Simulation summary

When FeGeB2O6 in P-1 is calculated with r2SCAN+U, the Fe-projected ⟨ωph⟩ is 198 cm-1, the Ge-projected ⟨ωph⟩ is 281 cm-1, the B-projected ⟨ωph⟩ is 904 cm-1 and the O-projected ⟨ωph⟩ is 550 cm-1.